With DFT (r2SCAN), we obtain for the (100) face of Heusler MnPd₂Ge (terminated by half a layer of Pd over MnGe) an outward relaxation of surface Pd atoms relative to the slab center of -0.27 angstrom.
With DFT (r2SCAN), we obtain for the (001) surface of Sr3Cu2O5 (space group Immm) (ending in O over Sr) a surface energy γ of 0.67 J/m^2.
With r2SCAN with HSE06 band edges, we obtain for F substituting for O in TaRhSr₄O₈ (space group Cmmm, No. 65) (site 4i at 0 0.16 0) an E_ZPL (hole capture, initial charge 0) of 2.31 eV, a lattice reorganization energy λ (h⁺ capture, initial q = 0) of 1.34 eV, an average phonon energy for hole capture in charge state 0 of 48 meV, a lower bound on the Huang–Rhys factor S for hole capture in charge state 0 of 27.8, a crossing-point barrier for nonradiative multiphonon hole capture by the center in charge state 0 of 0.17 eV and an emission peak energy for radiative hole capture in charge state 0 of 0.97 eV.
Calculations on the (101) surface of CaCuF4 (space group I4/mcm) (ending in F over Ca, from the bulk band edges) with hybrid DFT (HSE06) yield an electron affinity (EA) of 2.48 eV.
With DFT (r2SCAN), we obtain for a defect pair of antisite O on the N sublattice and H at an interstitial site in sinoite (disilicon dinitride oxide) (remark: the host may rearrange around O_N–H_i(-2)) a metastable trap level E_t − E_v (-/2-) of 4.32 eV.
Calculations on interstitial O in BaSb₂B₂O₇ (space group R32, No. 155) (in the growth that favours it most) with r2SCAN with HSE06 band edges (remark: further charges may be stable) yield a formation energy E_f of the defect with charge 0 for a Fermi level at the top of the valence band of 1.59 eV and a formation energy E_f of the defect with charge -2 for a Fermi level at the top of the valence band of 7.09 eV.
With DFT (r2SCAN), we obtain for the (101̄0) face of Ru₃YSi₂ (space group P6/mmm, No. 191) (terminated by half a layer of Si over 2 Ru) a vacuum work function of 5.01 eV.
With DFT (r2SCAN), we obtain for the (011) face of Al₂Ca₃Si₂ (space group Immm, No. 71) (terminated by half a layer of Ca over Ca and Si) an outward relaxation of surface Ca atoms relative to the slab center of -0.23 angstrom.
Calculations on Sn substituting for In in cubic spinel zinc indate with DD-RSH-CAM yield a trap level E_t − E_v (+/0) of 4.15 eV and a trap depth E_c − E_t (+/0) of 0.03 eV.
Calculations on a disordered solid solution of Gd₀.₁₂₅Y₀.₈₇₅TaO₄ (space group C2/c, No. 15) with DFT (r2SCAN) yield a ΔH_mix of 0.3 meV per atom, a ΔH_mix/[x(1 − x)] of 0.019 eV per shared site, a density of 7.70 g cm⁻³ and a relative volume deviation from Vegard's law of 0.0 %.
With r2SCAN with HSE06 band edges, we obtain for S substituting for F in Mg₂SeO₃F₂ (space group Pnma, No. 62) a 0–0 transition energy for electron capture starting from charge state 0 of 3.06 eV, a relaxation energy E_rel (electron capture, initial charge 0) of 0.90 eV, an average phonon energy for electron capture in charge state 0 of 69 meV, a Huang–Rhys factor (lower bound) for electron capture in the 0 charge state of 13.0, a classical electron capture barrier ΔE_b (initial charge 0) of 1.31 eV and a vertical emission energy for radiative electron capture by the 0 state of 2.17 eV.
With hybrid DFT (HSE06), we obtain for a defect pair of Si substituting for Hf and Ti substituting for Hf in monoclinic hafnium(IV) oxide (space group P2₁/c, No. 14) (remark: some electrons of Si_Hf–Ti_Hf(-3) may be the host's own; another spin is within 0.1 eV) a total magnetic moment in charge state -3 of 1 μB.
Calculations on a neutral missing Ga atom in Ga₇Pd₃ (space group Im3̄m, No. 229) (site 12d at 0.25 0 0.5, Ga-rich) with DFT (r2SCAN) yield an energy of formation of 1.28 eV.
With hybrid DFT (HSE06), we obtain for a missing Se atom in AlGaZn₃Se₆ (space group R3, No. 146) (site 3a at 0 0 0.29) (remark: further charges may be stable) a trap level E_t − E_v (2+/0) of 1.36 eV, a trap depth E_c − E_t (2+/0) of 1.23 eV, a trap level E_t − E_v (0/2-) of 2.25 eV and a trap depth E_c − E_t (0/2-) of 0.33 eV.
With r2SCAN with HSE06 band edges, we obtain for P substituting for Se in ScSe₂ (space group C2/m, No. 12) (site 4i at 0.46 0 0.79, in the growth that favours it most) a formation energy ΔE_f with the Fermi level at the center of the bandgap of 1.95 eV.
Calculations on a defect pair of Si substituting for Y and a missing O atom in cubic yttrium sesquioxide with PBE0 (remark: some electrons of Si_Y(-2) may be the host's own) yield a pair binding energy ((Si_Y–v_O)[3-] formed from Si_Y[2-] + v_O[-], positive means attraction) of 1.57 eV.